With HSE06 hybrid DFT, we obtain for Na2PbF6 (sodium hexafluoroplumbate(IV)) (P-31m, #162) a calculated lowest direct bandgap of 5.68 eV, a calculated fundamental gap including spin–orbit effects of 5.66 eV and a calculated lowest direct bandgap including spin-orbit interaction of 5.71 eV.

With r2SCAN shifted to the HSE06 gap, we obtain for K2SnF6 (P42/mnm) a direct absorption onset at α = 1 μm⁻¹ of 8.25 eV, a calculated excess of the optical onset over the energy gap of 0.40 eV, a direct absorption onset at α = 10 μm⁻¹ of 8.65 eV, an optical absorption coefficient for vertical transitions at a wavelength of 589 nm of 0.00 per μm and an ideal solar cell efficiency η (thickness L = 0.5 μm, direct absorption) of 0.0 %.